Computed values

Task: estimate the r²SCAN+rVV10 result for the (011) surface of BaPd2Ga in Pnma.
Answer: surface formation energy 0.86 J/m²

Task: estimate the r²SCAN+rVV10 result for a (2 3 0)-oriented surface of wurtz-stannite Li$_{2}$CdGeS$_{4}$.
Answer: surface formation energy 0.44 J/m²

Q: What does r2SCAN meta-GGA give for a (0001)-oriented surface of Pt$_{3}$B in P6$_{3}$22?
A: The surface formation energy is 1.47 J/m².

Q: What does r²SCAN+rVV10 give for the (210) surface of RhSbSe in P213?
A: The surface formation energy is 1.49 J/m².

Q: What does r²SCAN+rVV10 give for a (0001)-oriented surface of KPbP in P6$_{3}$mc (remark: may be polar)?
A: The surface formation energy is 0.58 J/m².

Q: What does r2SCAN meta-GGA give for a (1 1 0)-oriented surface of LaPtAl$_{3}$ in I4mm?
A: The surface formation energy is 1.42 J/m².

Q: What does r²SCAN+U give for a (1 1 2)-oriented surface of Y$_{16}$Mo$_{15}$O$_{48}$Te in P$\bar{1}$?
A: The surface formation energy is 1.40 J/m².

Q: What does r2SCAN meta-GGA give for a (1 0 4)-oriented surface of YCu$_{2}$Ge$_{2}$ in I4/mmm?
A: The surface formation energy is 1.17 J/m².

Task: estimate the r2SCAN meta-GGA result for the (10-10) surface of HfBe5 in P6/mmm.
Answer: surface formation energy 2.68 J/m²

Q: What does r2SCAN meta-GGA give for the (121) surface of MgAlBO4 in Pnma?
A: The surface formation energy is 1.63 J/m².

Q: What does r2SCAN meta-GGA give for a (1 1 0)-oriented surface of Fe$_{2}$Co$_{3}$Si in Cmmm?
A: The surface formation energy is 2.67 J/m².

Q: What does r2SCAN meta-GGA give for a (10$\bar{1}$1)-oriented surface of Fe$_{3}$Ge$_{2}$ in R$\bar{3}$m?
A: The surface formation energy is 1.41 J/m².

Task: estimate the r2SCAN meta-GGA result for a (1 1 0)-oriented surface of eta-carbide W$_{4}$Co$_{2}$C.
Answer: surface formation energy 3.29 J/m²

Q: What does r²SCAN+rVV10 give for a (2 1 0)-oriented surface of PbSn$_{3}$ in P$\bar{4}$m2?
A: The surface formation energy is 0.66 J/m².

Task: estimate the r2SCAN meta-GGA result for a (1 1 0)-oriented surface of Mg$_{4}$PdGa in I422 (another cut).
Answer: surface formation energy 0.94 J/m²

Task: estimate the r2SCAN meta-GGA result for a (3 1 0)-oriented surface of perovskite-type ScRh$_{3}$B.
Answer: surface formation energy 2.34 J/m²

Task: estimate the r2SCAN meta-GGA result for a (0001)-oriented surface of Mn$_{4}$FeGe$_{3}$ in P$\bar{3}$1m.
Answer: surface formation energy 1.27 J/m²

Task: estimate the r2SCAN meta-GGA result for a (11$\bar{2}$1)-oriented surface of MnAl$_{6}$Si$_{2}$ in P$\bar{6}$2m.
Answer: surface formation energy 1.06 J/m²

Task: estimate the r2SCAN meta-GGA result for a (1 1 3)-oriented surface of Cu$_{4}$Au$_{3}$Al in P4/mmm.
Answer: surface formation energy 1.25 J/m²

Task: estimate the r2SCAN meta-GGA result for a (1 0 1)-oriented surface of Ag$_{8}$Ta$_{3}$Nb$_{4}$AsO$_{24}$ in I4/mmm.
Answer: surface formation energy 0.74 J/m²

Task: estimate the r2SCAN meta-GGA result for a (1 0 0)-oriented surface of AcIr$_{2}$Zn$_{4}$ in P4$_{2}$/mnm.
Answer: surface formation energy 1.21 J/m²

Task: estimate the r2SCAN meta-GGA result for the (130) surface of Hf4GaC2 in Cmcm.
Answer: surface formation energy 1.96 J/m²

Task: estimate the r2SCAN meta-GGA result for a (0 0 1)-oriented surface of In$_{18}$VMo$_{2}$O$_{36}$ in P1.
Answer: surface formation energy 0.72 J/m²

Q: What does r²SCAN+rVV10 give for the (001) surface of Zr2AuSb4 in P-4m2?
A: The surface formation energy is 0.61 J/m².